Computed values

At the r2SCAN+rVV10 level, CaHfSb2 (calcium hafnium antimonide) [R3m, no. 160] shows a ⟨V_Bader⟩(Ca) of 15.3 Å^3, a ⟨V_Bader⟩(Hf) of 16.2 Å^3 and a ⟨V_Bader⟩(Sb) of 40.3 Å^3. According to DFT-r2SCAN, TiGeSi [C2/c, no. 15] has a ⟨V_Bader⟩(Ti) of 10.2 Å^3, a ⟨V_Bader⟩(Ge) of 17.4 Å^3 and a ⟨V_Bader⟩(Si) of 17.2 Å^3. At the DFT-r2SCAN level, ScNiPdAu [I-4m2] shows a ⟨V_Bader⟩(Sc) of 9.9 Å^3, a ⟨V_Bader⟩(Ni) of 13.8 Å^3, a ⟨V_Bader⟩(Pd) of 17.8 Å^3 and a ⟨V_Bader⟩(Au) of 20.1 Å^3. At the DFT-r2SCAN level, the La-Y-Ru-Ga compound LaYRu2Ga2 [P-3m1, no. 164] shows a ⟨V_Bader⟩(La) of 22.4 Å^3, a ⟨V_Bader⟩(Y) of 15.2 Å^3, a ⟨V_Bader⟩(Ru) of 25.5 Å^3 and a ⟨V_Bader⟩(Ga) of 18.5 Å^3. According to DFT-r2SCAN, HfV3C2As2 [P3m1] has a ⟨V_Bader⟩(Hf) of 12.1 Å^3, a ⟨V_Bader⟩(V) of 8.8 Å^3, a ⟨V_Bader⟩(C) of 12.0 Å^3 and a ⟨V_Bader⟩(As) of 19.5 Å^3. According to DFT-r2SCAN, the Ta-Be compound TaBe2 [Fd-3m, no. 227] has a ⟨V_Bader⟩(Ta) of 17.6 Å^3 and a ⟨V_Bader⟩(Be) of 8.4 Å^3. At the r2SCAN+rVV10 level, TbAl3Cl12 (terbium aluminum chloride) [P3112, no. 151] shows a ⟨V_Bader⟩(Tb) of 15.3 Å^3, a ⟨V_Bader⟩(Al) of 4.6 Å^3 and a ⟨V_Bader⟩(Cl) of 33.6 Å^3. According to DFT-r2SCAN, the Fe-Ru-Ir compound FeRu2Ir6 [C2/m, no. 12] has a ⟨V_Bader⟩(Fe) of 9.5 Å^3, a ⟨V_Bader⟩(Ru) of 13.0 Å^3 and a ⟨V_Bader⟩(Ir) of 14.9 Å^3. According to r2SCAN+rVV10, USn2Se4 [Pbam] has a ⟨V_Bader⟩(U) of 20.9 Å^3, a ⟨V_Bader⟩(Sn) of 27.7 Å^3 and a ⟨V_Bader⟩(Se) of 34.1 Å^3. At the DFT-r2SCAN level, Ca2CuP (calcium copper phosphide) [Amm2, no. 38] shows a ⟨V_Bader⟩(Ca) of 15.0 Å^3, a ⟨V_Bader⟩(Cu) of 27.7 Å^3 and a ⟨V_Bader⟩(P) of 31.6 Å^3. According to r2SCAN+rVV10, C10H11BrO2 [P21] has a ⟨V_Bader⟩(C) of 8.9 Å^3, a ⟨V_Bader⟩(H) of 6.4 Å^3, a ⟨V_Bader⟩(O) of 15.4 Å^3 and a ⟨V_Bader⟩(Br) of 34.6 Å^3. At the DFT-r2SCAN level, the Zr-Co-Ni compound ZrCoNi [Imma, no. 74] shows a ⟨V_Bader⟩(Zr) of 13.8 Å^3, a ⟨V_Bader⟩(Co) of 13.8 Å^3 and a ⟨V_Bader⟩(Ni) of 13.9 Å^3. At the DFT-r2SCAN level, SrPb(CN2)Cl2 [Cm, no. 8] shows a ⟨V_Bader⟩(Sr) of 18.4 Å^3, a ⟨V_Bader⟩(Pb) of 23.8 Å^3, a ⟨V_Bader⟩(C) of 6.5 Å^3, a ⟨V_Bader⟩(N) of 17.4 Å^3 and a ⟨V_Bader⟩(Cl) of 32.0 Å^3. At the r2SCAN+rVV10 level, BaSrBi [F-43m] shows a ⟨V_Bader⟩(Ba) of 35.5 Å^3, a ⟨V_Bader⟩(Sr) of 27.4 Å^3 and a ⟨V_Bader⟩(Bi) of 71.8 Å^3. At the DFT-r2SCAN level, the Sr-Rh-Ga compound Sr3Rh2Ga9 [Immm, no. 71] shows a ⟨V_Bader⟩(Sr) of 18.6 Å^3, a ⟨V_Bader⟩(Rh) of 22.4 Å^3 and a ⟨V_Bader⟩(Ga) of 20.4 Å^3. According to DFT-r2SCAN, the Fe-Co-Ir compound Fe3Co2Ir [Cmmm, no. 65] has a ⟨V_Bader⟩(Fe) of 10.5 Å^3, a ⟨V_Bader⟩(Co) of 11.9 Å^3 and a ⟨V_Bader⟩(Ir) of 18.1 Å^3.